Calculated properties

A C substitutional on N neighboring a B antisite on the N site (CN–BN) in h-boron nitride (space group P63/mmc) (at the measured lattice, charge 0, spin 1/2, about C1 symmetry, nucleus: B with 2 N at 1.42 Å and 1 B at 1.60 Å, 1.6 Å from the atom with the most spin) was studied in DD-PBE0 on HSE06 geometries, where its isotropic ¹¹B hyperfine coupling constant equals 4.92 MHz, its dipolar hyperfine coupling T of ¹¹B (A∥ = a_iso + 2T) equals 5.88 MHz, its nuclear quadrupole coupling constant of ¹¹B equals 4.36 MHz and its Voronoi atomic spin population ρ equals 0.056 electrons.